Calculations on a (010) film of Zn<sub>3</sub>Au<sub>2</sub>Y<sub>3</sub> (approximately 10 Å thick, indexed in the unit cell of the ordered structure) with BEEF-vdW yield a workfunction of 3.38 eV.
Calculations on the Ge<sub>Al</sub> defect in rhombohedral AlCoIrTa in No. 160 (site fraction 1/8) with DFT-PBEsol (remark: doubtful) yield a cell spin magnetic moment of 0.100 μ_B and a maximum spin magnetic moment on a single atom of 1.265 μ_B.
With rVV10, we obtain for Sn3Ge5Se5Te3 in Pm a lattice parameter a of 9.261 Å, a cell length b of 4.175 Å and a lattice constant c of 11.81 Å.
With DFT (r2SCAN), we obtain for the Ir<sub>i</sub>[0] defect in cubic Cu<sub>3</sub>Ir<sub>4</sub>O<sub>12</sub> in No. 204 (38-atom simulation cell, with respect to the elemental phases) a formation enthalpy of 3.13 eV.